With PBEsol, we obtain for orthorhombic Ca2Zn2In (Immm) a K0 of 46 GPa. Calculations on orthorhombic BaAg2HfS4 (I222) with PET-OMat-S+D3(BJ) (machine-learned potential) yield a K0 of 41 GPa.